Formula	Case	Theory	Remark	log10 of the rate per vacant site in s⁻¹ for barrier crossing from the gas phase, 1 Torr and 250 °C	log10 of the rate per vacant site in s⁻¹ for barrier crossing from the gas phase, 1 Torr and 600 °C	Base-10 logarithm of the forward rate constant in s⁻¹ at 25 °C, with the adsorbed state as the initial state	Base-10 logarithm of the forward rate constant in s⁻¹ at 250 °C, with the adsorbed state as the initial state	Base-10 logarithm of the forward rate constant in s⁻¹ at 600 °C, with the adsorbed state as the initial state
hydroxylated α-cristobalite SiO2(101) surface with a single-silanol density of 4.9 OH/nm²	etch step (*CH2)(*O)2SiF + HF(g) → (*O)2SiF2 + *CH3 (HF breaking the Si-C back bond; CH2 in place of one of the site's O neighbours), 1.63 nm² supercell	transition-state theory on rev-vdW-DF2//r2SCAN+rVV10	r2SCAN+rVV10 missed its lab check on barriers	-13.2	-6.8	-25.0	-8.8	-0.2